Calculated properties

compound, space group, case, theory, result
La2IrPd3Al4, P-4m2, -, r2SCAN, imaginary dielectric function ε2 (interband only) at 0.5 eV 79; imaginary dielectric function ε2 (interband only) at 0.75 eV 52; imaginary dielectric function ε2 (interband only) at 1 eV 42; imaginary dielectric function ε2 (interband only) at 1.25 eV 25; imaginary dielectric function ε2 (interband only) at 1.5 eV 18; imaginary dielectric function ε2 (interband only) at 2 eV 16
monoclinic Bi4Ba8O17, Cm, -, r2SCAN, per-atom electron population of the occupied Ba(5p) states 5.9; occupied Ba 5p band center relative to the valence band maximum -11.61 eV; per-atom electron population of the occupied Bi(6s) states 1.2; occupied Bi 6s band center relative to the valence band maximum -8.97 eV; per-atom electron population of the occupied Bi(6p) states 1.2; occupied Bi 6p band center relative to the valence band maximum -4.13 eV
monoclinic Be2BaCl6, C2/c, -, r2SCAN+rVV10, effective electron mass in the b direction 1.8 mₑ; conduction-band effective mass along c 1.9 mₑ; conduction-band effective mass along the bc-plane normal 2.7 mₑ
Ba2Sr3Al5Sn, P-6m2, -, r2SCAN, bulk modulus B 36 GPa
K2SO3, P-3m1, -, r2SCAN shifted to the HSE06 gap, ordinary refractive index at 589 nm 1.62; refractive index nc at 589 nm 1.56
tetragonal EuCaNa2F8, I-4m2, 151Eu Mössbauer effect, r2SCAN, europium isomer shift referenced to EuF3 8.7 mm/s
gamma-CaP2O6, Cc, -, r2SCAN, E(VB) − E(VB−1) 0.00 eV
hexagonal ordered Nb2Sn0.5Ge0.5C, P-6m2, -, r2SCAN, bulk modulus B 184 GPa